Simulation summary

Crystal	Space group	Case	Theory	Remark	Result
BaNd2Mn2O7	I4/mmm	double counting: following, bands: pbesol, kelvin: 600	PBEsol+DMFT at 600 K	4f levels left out	smaller of the magnetic-ion shares of the valence and conduction band edge states in DMFT, taken as 0 when no gap exists or a wide band sets it 0.00 %
NaV3O7	#1	-	HSE06	-	calculated direct gap Eg^dir 2.68 eV; volumetric mass density 3.43 g/cm^3; energy above the convex hull of competing phases 10 meV atom⁻¹